{"compound": "ordered Al0.5In0.5N", "space_group": "Cm, monoclinic", "system": "(001)-plane biaxial strain: -0.75%", "method": "r²SCAN", "reciprocal of the direction-averaged inverse hole effective mass [m0]": 0.467}
{"compound": "Ga4Al2PAs5", "space_group": "Cm", "system": "-1.5% biaxial strain in the (100) plane", "method": "r²SCAN", "reciprocal of the direction-averaged inverse hole effective mass [m0]": 0.197}
{"compound": "alpha-alane (aluminum hydride)", "system": "(0001)-plane biaxial strain: -2.4%", "method": "GGA-PBE", "remark": "doubtful", "reciprocal of the direction-averaged inverse hole effective mass [m0]": 1.506}
{"compound": "wurtzite gallium phosphide", "space_group": "P63mc, hexagonal", "method": "DFT-LDA", "reciprocal of the direction-averaged inverse hole effective mass [m0]": 0.251, "G_Hill [GPa]": 52.23, "Young's modulus E in the Hill approximation [GPa]": 131.8, "elastic tensor component C11 [GPa]": 168.7, "elastic tensor component C12 [GPa]": 61.33, "measured": "GaP (F-43m): hole mass 0.5 m_e (mean value), shear modulus 56.5 GPa, Young's modulus 140 GPa"}
{"compound": "cubic tungsten trioxide", "method": "GGA-PBEsol", "remark": "doubtful", "reciprocal of the direction-averaged inverse hole effective mass [m0]": 1.693}
{"compound": "SrAl2HfO6", "space_group": "P4/mmm", "method": "GGA-PBEsol", "reciprocal of the direction-averaged inverse hole effective mass [m0]": 1.855}
{"compound": "GeTiO3", "space_group": "Pm-3m", "method": "RPBE", "remark": "doubtful", "reciprocal of the direction-averaged inverse hole effective mass [m0]": 1.457}
{"compound": "B2TaNbO8", "space_group": "I-4m2, tetragonal", "system": "ε = +2% along [110], all other strain components zero", "method": "GGA-PBEsol", "reciprocal of the direction-averaged inverse hole effective mass [m0]": 1.767}
{"compound": "In2Ga3Al3N8", "space_group": "Pm", "method": "GGA-PBE", "reciprocal of the direction-averaged inverse hole effective mass [m0]": 0.580}
{"compound": "yellow-phase rubidium lead iodide", "method": "RPBE", "remark": "doubtful", "reciprocal of the direction-averaged inverse hole effective mass [m0]": 0.867}
{"compound": "KSn4P3O12", "space_group": "R3c, rhombohedral", "system": "(0001)-plane biaxial strain: -1.2%", "method": "GGA-PBE", "reciprocal of the direction-averaged inverse hole effective mass [m0]": 2.187, "strain energy [meV atom⁻¹]": 0.888, "mean in-plane stress σ∥ (positive = tensile) [GPa]": -0.317}
{"compound": "Sr2PbHf3O9", "space_group": "P4/mmm, tetragonal", "system": "pressurized to 4 GPa", "method": "LAK", "remark": "doubtful", "reciprocal of the direction-averaged inverse hole effective mass [m0]": 1.645}
{"compound": "lead selenite", "system": "2D slab, +0.75% in-plane biaxial strain", "method": "GGA-PBEsol", "reciprocal of the direction-averaged inverse hole effective mass [m0]": 2.272}
{"compound": "In4AlP5", "space_group": "Imm2", "system": "at 2 GPa", "method": "GGA-PBE", "reciprocal of the direction-averaged inverse hole effective mass [m0]": 0.191}
{"compound": "Rb2NiTe2", "space_group": "Immm", "method": "RPBE", "remark": "doubtful", "reciprocal of the direction-averaged inverse hole effective mass [m0]": 3.138}
{"compound": "germanium dioxide", "space_group": "P6322, hexagonal", "method": "GGA-PBE", "reciprocal of the direction-averaged inverse hole effective mass [m0]": 2.507}